First-principles data

Compound, Symmetry, System, Method, Direction-averaged surface stress (tensile positive) [N/m]
L21 ZnCo2Ge, -, "(110)-oriented surface, ZnCo2Ge-terminated, with ZnCo2Ge beneath", DFT-r2SCAN, 3.1
monoclinic SnBa2Te2Se2, P21/m, "(10-1)-oriented surface, Ba-terminated, with Te beneath", r2SCAN+rVV10, 0.1
monoclinic NiFe, C2/m, "(20-1)-oriented surface, Ni-terminated, with Fe beneath", DFT-r2SCAN, 1.9
orthorhombic Pd3S, Cmcm, "(110)-oriented surface, Pd-terminated, with S, Pd and 2 Pd beneath", DFT-r2SCAN, 1.3
monoclinic Cr3In2O8, C2/m, "(001)-oriented surface, terminated by half a layer of O, with half a layer of Cr, half a layer of O and In beneath", DFT-r2SCAN, 1.0
Sr3Cu2Sc2O5S2, I4/mmm, "(001) surface, ending in half a plane of Cu over S", DFT-r2SCAN, -1.2
tetragonal CdSiAs2, P-4m2, "(100)-oriented surface, terminated by half a layer of SiAs, with CdAs beneath", DFT-r2SCAN, 1.0
tetragonal Cd3Mg2TeS4, I-4m2, "(1110)-oriented surface, CdS-terminated, with Mg beneath", r2SCAN+rVV10, 0.2
rock-salt LaTe, -, "(111)-oriented surface, terminated by half a layer of La, with Te beneath", r2SCAN+rVV10, 0.1
monoclinic Ag2LaF6, C2/m, "(010)-oriented surface, Ag2LaF6-terminated, with Ag2LaF6 beneath", DFT-r2SCAN, 0.3
tetragonal SnSrP, P4/nmm, "(100)-oriented surface, terminated by half a layer of SnSrP, with SnSrP beneath", r2SCAN+rVV10, 0.3
triclinic ordered In0.25Ga1.75O3, P-1, "(110)-oriented surface, terminated by 3 O, with InGa3O5 beneath", DFT-r2SCAN, 2.4
triclinic Fe7P6O24, P-1, "(01-1)-oriented surface, terminated by O (out of FeO), with half a layer of O, Fe (out of FeO) and PO2 beneath", r2SCAN+U, 3.4
orthorhombic ZrGe2, Cmcm, "(021)-oriented surface, Ge-terminated, with Ge and Zr beneath", DFT-r2SCAN, 2.4
loellingite FeAs2, -, "(110)-oriented surface, As-terminated, with As and 2 Fe beneath", DFT-r2SCAN, 2.0
monoclinic Sr3B2S6, C2/c, "(10-1)-oriented surface, S-terminated, with Sr beneath", DFT-r2SCAN, 0.2
orthorhombic PdHoAs, Pnma, "(100)-oriented surface, Ho-terminated, with Pd beneath", DFT-r2SCAN, -0.5
Ca3Bi2O, Cmcm, "(021) surface, ending in Bi over Ca", r2SCAN+rVV10, 0.9
rhombohedral HfSc2N2, R-3m, "(10-11)-oriented surface, Sc-terminated, with N and Hf beneath", DFT-r2SCAN, 1.6
monoclinic C7H3AgN2O6, P21/c, "(010)-oriented surface, O-terminated, with ON beneath", r2SCAN+rVV10, 0.0
orthorhombic perovskite TiFeO3, -, "(100)-oriented surface, terminated by 2 O, with O beneath", r2SCAN+U, 1.4
triclinic VO12S3, P-1, "(01-1)-oriented surface, O-terminated, with 2 O, S, O, VO, O, O, O and S beneath", r2SCAN+rVV10, 0.1
CaMn2Bi2, P21/m, "(100) surface, ending in Ca over 2 Bi", DFT-r2SCAN, 0.2
CaY2Te2Se2, P2/m, "(111) surface, ending in Se over CaY2Te2", r2SCAN+rVV10, 0.6